Calculated properties

- amorphous P0.9Al0.1O2.4 on GaN: r2SCAN (remark: a learned potential made the glass) insulator density 1.849 g/cm³, insulator's optical permittivity 1.943
- amorphous B<sub>0.6</sub>Si<sub>0.4</sub>O<sub>1.03</sub>N<sub>0.44</sub>/4H-SiC interface: r2SCAN (remark: a learned potential made the glass) insulator density 1.950 g/cm³, insulator's optical permittivity 2.348
- amorphous Zr<sub>0.7</sub>La<sub>0.3</sub>O<sub>1.85</sub>/GaN interface: r2SCAN (remark: a learned potential made the glass) insulator density 5.411 g/cm³, insulator's optical permittivity 4.270
- amorphous Hf<sub>2</sub>Sc<sub>2</sub>O<sub>7</sub>/GaN interface: r2SCAN (remark: a learned potential made the glass) insulator density 6.481 g/cm³, insulator's optical permittivity 4.061
- amorphous Si<sub>2</sub>Ta<sub>2</sub>O<sub>9</sub>/GaAs interface: r2SCAN (remark: a learned potential made the glass; this method failed its lab check) insulator density 4.570 g/cm³, insulator's optical permittivity 2.940
- amorphous Ga0.8Hf0.2O1.37N0.15 on GaN: r2SCAN (remark: a learned potential made the glass) insulator density 5.940 g/cm³, insulator's optical permittivity 3.749
- amorphous Pr<sub>0.7</sub>Al<sub>0.3</sub>O<sub>1.5</sub>/GaN interface: r2SCAN (remark: a learned potential made the glass) insulator density 5.675 g/cm³, insulator's optical permittivity 3.821
- amorphous Si1O1.71N0.19 on monolayer MoS2: r2SCAN (remark: a learned potential made the glass; this method failed its lab check) insulator density 2.292 g/cm³, insulator's optical permittivity 2.270
- amorphous Nd<sub>0.7</sub>Ta<sub>0.3</sub>O<sub>1.8</sub>/GaN interface: r2SCAN (remark: a learned potential made the glass) insulator density 7.256 g/cm³, insulator's optical permittivity 4.145
- amorphous Si<sub>0.9</sub>Zn<sub>0.1</sub>O<sub>1.9</sub>/InGaP<sub>2</sub> interface: r2SCAN (remark: a learned potential made the glass; this method failed its lab check) insulator density 2.321 g/cm³, insulator's optical permittivity 2.149
- amorphous Ta<sub>0.6</sub>Si<sub>0.4</sub>O<sub>2.3</sub>/4H-SiC interface: r2SCAN (remark: a learned potential made the glass) insulator density 5.042 g/cm³, insulator's optical permittivity 3.119
- amorphous Dy<sub>0.6</sub>Al<sub>0.4</sub>O<sub>1.5</sub>/4H-SiC interface: r2SCAN (remark: a learned potential made the glass) insulator density 6.412 g/cm³, insulator's optical permittivity 3.357
- amorphous HfSiO<sub>4</sub>/4H-SiC interface: r2SCAN (remark: a learned potential made the glass) insulator density 5.170 g/cm³, insulator's optical permittivity 2.932
- amorphous Zr<sub>0.8</sub>Hf<sub>0.2</sub>O<sub>1.22</sub>N<sub>0.52</sub>/Ge interface: r2SCAN (remark: a learned potential made the glass; this method failed its lab check) insulator density 6.119 g/cm³, insulator's optical permittivity 5.375
- amorphous PScO<sub>4</sub>/GaN interface: r2SCAN (remark: a learned potential made the glass) insulator density 2.584 g/cm³, insulator's optical permittivity 2.662
- amorphous Sm<sub>0.6</sub>Al<sub>0.4</sub>O<sub>1.5</sub>/4H-SiC interface: r2SCAN (remark: a learned potential made the glass) insulator density 5.728 g/cm³, insulator's optical permittivity 3.467
- amorphous Ta1O1.82N0.45 on Si: r2SCAN (remark: a learned potential made the glass; this method failed its lab check) insulator density 7.367 g/cm³, insulator's optical permittivity 4.704
- amorphous Hf<sub>0.7</sub>Sr<sub>0.3</sub>O<sub>1.7</sub>/SiGe interface: r2SCAN (remark: a learned potential made the glass; this method failed its lab check) insulator density 7.397 g/cm³, insulator's optical permittivity 3.642
- amorphous Ta<sub>0.9</sub>Pr<sub>0.1</sub>O<sub>2.4</sub>/GaN interface: r2SCAN (remark: a learned potential made the glass) insulator density 6.926 g/cm³, insulator's optical permittivity 3.963
- amorphous Ge<sub>0.8</sub>Ga<sub>0.2</sub>O<sub>1.9</sub>/GaN interface: r2SCAN (remark: a learned potential made the glass) insulator density 3.772 g/cm³, insulator's optical permittivity 2.679
- amorphous Hf<sub>0.8</sub>Mg<sub>0.2</sub>O<sub>1.1</sub>N<sub>0.47</sub>/4H-SiC interface: r2SCAN (remark: a learned potential made the glass) insulator density 8.526 g/cm³, insulator's optical permittivity 4.753
- amorphous B<sub>0.6</sub>Ta<sub>0.4</sub>O<sub>1.9</sub>/GaN interface: r2SCAN (remark: a learned potential made the glass) insulator density 4.281 g/cm³, insulator's optical permittivity 2.887
- amorphous Hf<sub>0.7</sub>Ti<sub>0.3</sub>O<sub>1.45</sub>N<sub>0.36</sub>/1L-WSe<sub>2</sub> interface: r2SCAN (remark: a learned potential made the glass; this method failed its lab check) insulator density 7.694 g/cm³, insulator's optical permittivity 5.007
- amorphous Zr<sub>0.6</sub>La<sub>0.4</sub>O<sub>1.1</sub>N<sub>0.47</sub>/GaN interface: r2SCAN (remark: a learned potential made the glass) insulator density 5.594 g/cm³, insulator's optical permittivity 5.084
- amorphous Ti<sub>0.6</sub>Ta<sub>0.4</sub>O<sub>2.2</sub>/GaN interface: r2SCAN (remark: a learned potential made the glass) insulator density 5.056 g/cm³, insulator's optical permittivity 4.392
- amorphous P<sub>0.8</sub>B<sub>0.2</sub>O<sub>1.67</sub>N<sub>0.42</sub>/4H-SiC interface: r2SCAN (remark: a learned potential made the glass) insulator density 2.026 g/cm³, insulator's optical permittivity 2.231
- amorphous B<sub>0.7</sub>Ca<sub>0.3</sub>O<sub>1.35</sub>/4H-SiC interface: r2SCAN (remark: a learned potential made the glass) insulator density 2.065 g/cm³, insulator's optical permittivity 2.259
- amorphous B<sub>0.9</sub>Al<sub>0.1</sub>O<sub>1.5</sub>/1L-WS<sub>2</sub> interface: r2SCAN (remark: a learned potential made the glass; this method failed its lab check) insulator density 1.621 g/cm³, insulator's optical permittivity 1.967
- amorphous Hf<sub>x</sub>Si<sub>1−x</sub>O<sub>2</sub> (x = 0.6)/1L-WSe<sub>2</sub> interface: r2SCAN (remark: a learned potential made the glass; this method failed its lab check) insulator density 5.675 g/cm³, insulator's optical permittivity 3.046
- amorphous Hf<sub>0.6</sub>Ga<sub>0.4</sub>O<sub>1.8</sub>/Si interface: r2SCAN (remark: a learned potential made the glass; this method failed its lab check) insulator density 7.427 g/cm³, insulator's optical permittivity 3.789
- amorphous Be<sub>0.9</sub>Si<sub>0.1</sub>O<sub>1.1</sub>/Si interface: r2SCAN (remark: a learned potential made the glass; this method failed its lab check) insulator density 2.351 g/cm³, insulator's optical permittivity 2.562
- amorphous Ta0.7La0.3O1.6N0.4 on GaN: r2SCAN (remark: a learned potential made the glass) insulator density 7.345 g/cm³, insulator's optical permittivity 4.604